{"formula": "Ca2NiRhSi2", "sg": "P-4m2", "xc": "DFT-r2SCAN", "magnitude of the Ni quadrupole coupling constant [MHz]": 9.32, "highest NQR transition frequency for Ni [MHz]": 4.66, "electric field gradient Vzz at Rh [×10²¹ V/m²]": -0.94, "EFG asymmetry (Rh)": 0.00, "electric field gradient Vzz at Si [×10²¹ V/m²]": -0.59, "EFG asymmetry (Si)": 0.39}
{"formula": "Mg₃CoAl₃Si₂", "sg": "P6̄2m", "xc": "DFT-r2SCAN", "magnitude of the Co quadrupole coupling constant [MHz]": 51.9, "highest NQR transition frequency for Co [MHz]": 11.1, "electric field gradient Vzz at Al [×10²¹ V/m²]": 1.31, "EFG asymmetry (Al)": 0.92, "magnitude of the Al quadrupole coupling constant [MHz]": 4.64, "highest NQR transition frequency for Al [MHz]": 1.24}
{"formula": "La₅PdBi₂", "sg": "Pnma", "xc": "r2SCAN+rVV10", "magnitude of the Bi quadrupole coupling constant [MHz]": 145, "highest NQR transition frequency for Bi [MHz]": 24.1}
{"formula": "ZnAl2S4", "sg": "I-4", "xc": "DFT-r2SCAN", "magnitude of the S quadrupole coupling constant [MHz]": 12.9, "highest NQR transition frequency for S [MHz]": 6.48}
{"formula": "Zr2Pd9Bi", "sg": "P4/mmm", "xc": "DFT-r2SCAN", "magnitude of the Bi quadrupole coupling constant [MHz]": 117, "highest NQR transition frequency for Bi [MHz]": 19.5}
{"formula": "CsRbGa₂I₈", "sg": "R3̄", "xc": "r2SCAN+rVV10", "magnitude of the Rb quadrupole coupling constant [MHz]": 0.544, "highest NQR transition frequency for Rb [MHz]": 0.272, "electric field gradient Vzz at Ga [×10²¹ V/m²]": -1.03, "EFG asymmetry (Ga)": 0.00, "magnitude of the Ga quadrupole coupling constant [MHz]": 4.28, "highest NQR transition frequency for Ga [MHz]": 2.14}
{"formula": "SrMg11Al", "sg": "C2/m", "xc": "DFT-r2SCAN", "magnitude of the Al quadrupole coupling constant [MHz]": 2.75, "highest NQR transition frequency for Al [MHz]": 0.815}
{"formula": "Mg₂ZrIn", "sg": "P4/mmm", "xc": "DFT-r2SCAN", "magnitude of the Zr quadrupole coupling constant [MHz]": 5.40, "highest NQR transition frequency for Zr [MHz]": 1.62, "electric field gradient Vzz at In [×10²¹ V/m²]": 13.1, "EFG asymmetry (In)": 0.00, "magnitude of the In quadrupole coupling constant [MHz]": 244, "highest NQR transition frequency for In [MHz]": 40.7}
{"formula": "KBeScS₃", "sg": "Cmcm", "xc": "DFT-r2SCAN", "magnitude of the Be quadrupole coupling constant [MHz]": 0.414, "highest NQR transition frequency for Be [MHz]": 0.215, "electric field gradient Vzz at Sc [×10²¹ V/m²]": 2.33, "EFG asymmetry (Sc)": 0.07, "magnitude of the Sc quadrupole coupling constant [MHz]": 12.4, "highest NQR transition frequency for Sc [MHz]": 2.65}
{"formula": "Fe₃Ni₄Al", "sg": "I4/mmm", "xc": "DFT-r2SCAN", "magnitude of the Al quadrupole coupling constant [MHz]": 1.20, "highest NQR transition frequency for Al [MHz]": 0.359}
{"formula": "Hg₄TeSeS₂", "sg": "I4̄2m", "xc": "r2SCAN+rVV10", "magnitude of the S quadrupole coupling constant [MHz]": 4.23, "highest NQR transition frequency for S [MHz]": 2.11}
{"formula": "Rb₄RuO₄", "sg": "C2/m", "xc": "DFT-r2SCAN", "magnitude of the O quadrupole coupling constant [MHz]": 1.31, "highest NQR transition frequency for O [MHz]": 0.392}
{"formula": "ScHfInGa", "sg": "P4mm", "xc": "DFT-r2SCAN", "magnitude of the Hf quadrupole coupling constant [MHz]": 908, "highest NQR transition frequency for Hf [MHz]": 195, "electric field gradient Vzz at In [×10²¹ V/m²]": -12.8, "EFG asymmetry (In)": 0.00, "magnitude of the In quadrupole coupling constant [MHz]": 240, "highest NQR transition frequency for In [MHz]": 39.9}
{"formula": "SrMgPtGa₂", "sg": "Imm2", "xc": "DFT-r2SCAN", "magnitude of the Mg quadrupole coupling constant [MHz]": 4.86, "highest NQR transition frequency for Mg [MHz]": 1.41}
{"formula": "Ba2AlBiAs", "sg": "P21/m", "xc": "r2SCAN+rVV10", "magnitude of the Bi quadrupole coupling constant [MHz]": 356, "highest NQR transition frequency for Bi [MHz]": 58.1, "electric field gradient Vzz at As [×10²¹ V/m²]": -8.47, "EFG asymmetry (As)": 0.87, "magnitude of the As quadrupole coupling constant [MHz]": 63.7, "highest NQR transition frequency for As [MHz]": 35.7}
{"formula": "anatase-type tantalum oxynitride", "xc": "DFT-r2SCAN", "magnitude of the O quadrupole coupling constant [MHz]": 1.06, "highest NQR transition frequency for O [MHz]": 0.293, "electric field gradient Vzz at N [×10²¹ V/m²]": -2.30, "EFG asymmetry (N)": 0.43, "magnitude of the N quadrupole coupling constant [MHz]": 1.14, "highest NQR transition frequency for N [MHz]": 0.972}
{"formula": "La2Pt6GeB", "sg": "I4mm", "xc": "DFT-r2SCAN", "magnitude of the Ge quadrupole coupling constant [MHz]": 14.4, "highest NQR transition frequency for Ge [MHz]": 2.40, "electric field gradient Vzz at B [×10²¹ V/m²]": -0.72, "EFG asymmetry (B)": 0.00, "magnitude of the B quadrupole coupling constant [MHz]": 0.703, "highest NQR transition frequency for B [MHz]": 0.352}
{"formula": "ZrCo₂SiC", "sg": "Cmcm", "xc": "DFT-r2SCAN", "magnitude of the Co quadrupole coupling constant [MHz]": 37.0, "highest NQR transition frequency for Co [MHz]": 7.93, "electric field gradient Vzz at Si [×10²¹ V/m²]": 2.64, "EFG asymmetry (Si)": 0.00, "electric field gradient Vzz at C [×10²¹ V/m²]": -1.73, "EFG asymmetry (C)": 0.88}
{"formula": "CuScSnTe₃", "sg": "P2₁/m", "xc": "r2SCAN+rVV10", "magnitude of the Sc quadrupole coupling constant [MHz]": 5.88, "highest NQR transition frequency for Sc [MHz]": 1.26, "electric field gradient Vzz at Sn [×10²¹ V/m²]": -5.04, "EFG asymmetry (Sn)": 0.42}
{"formula": "Cs₂CuMgCl₅", "sg": "Cmc2₁", "xc": "r2SCAN+rVV10", "magnitude of the Mg quadrupole coupling constant [MHz]": 5.83, "highest NQR transition frequency for Mg [MHz]": 1.64}
{"formula": "La₂ZrIrP₂O₂", "sg": "P4̄m2", "xc": "DFT-r2SCAN", "magnitude of the Zr quadrupole coupling constant [MHz]": 42.5, "highest NQR transition frequency for Zr [MHz]": 12.8, "electric field gradient Vzz at P [×10²¹ V/m²]": 7.44, "EFG asymmetry (P)": 0.50}
{"formula": "CaGaAl", "sg": "P6₃mc", "xc": "DFT-r2SCAN", "magnitude of the Ga quadrupole coupling constant [MHz]": 16.7, "highest NQR transition frequency for Ga [MHz]": 8.37, "electric field gradient Vzz at Al [×10²¹ V/m²]": 1.71, "EFG asymmetry (Al)": 0.00, "magnitude of the Al quadrupole coupling constant [MHz]": 6.04, "highest NQR transition frequency for Al [MHz]": 1.81}
{"formula": "SrLaPd₄In₂", "sg": "P6̄m2", "xc": "DFT-r2SCAN", "magnitude of the La quadrupole coupling constant [MHz]": 37.1, "highest NQR transition frequency for La [MHz]": 7.94, "electric field gradient Vzz at In [×10²¹ V/m²]": 19.5, "EFG asymmetry (In)": 0.00, "magnitude of the In quadrupole coupling constant [MHz]": 364, "highest NQR transition frequency for In [MHz]": 60.6}
{"formula": "RuCuGa2", "sg": "Cmme", "xc": "DFT-r2SCAN", "magnitude of the Cu quadrupole coupling constant [MHz]": 10.1, "highest NQR transition frequency for Cu [MHz]": 5.07}